First-principles data

Q: What does r2SCAN+rVV10 give for the reaction BH3(g) → BH2* + H* (dissociative adsorption) at neighbouring atoms of two dimers in one row (bare Si and bare Si) on clean (001) surface of silicon with 2×1 periodicity (surface supercell of 2.36 nm²) (remark: the saddle covers only a later part of the step)?
A: The TS distance between the B and Si atoms that become bonded is 2.06 Å, the TS distance between the H and Si atoms that become bonded is 1.59 Å, the TS bond length of the B–H bond that is cleaved is 1.71 Å and the lower bound on the magnitude of the imaginary frequency at the transition state is 293 1/cm.